* Pt2Ni5 in I4/mmm: PBEsol lattice constant a 2.636 Å, lattice constant c 23.91 Å, density 13.67 g/cm³, mean distance to the nearest neighbour 2.476 Å, shortest distance between two atoms 2.428 Å
* ordered Ga$_{0.5}$Al$_{0.5}$Cl$_{2}$ in P2$_{1}$/c: r²SCAN theoretical band gap 4.78 eV
* MgScPt in P-62m, (10-10) surface, 12.3 Å film: r²SCAN mean distance to the nearest neighbour 2.682 Å, distance between the film's outermost nuclei 10.61 Å, shortest distance between two atoms 2.590 Å
* ScIn$_{4}$GaN$_{6}$ in Cm, V$_{\mathrm{In}}$[0] center (site 1 of 4), 36-atom supercell, elemental reference states: LDA (remark: doubtful: it includes the strain energy of another functional's geometry) formation energy 6.82 eV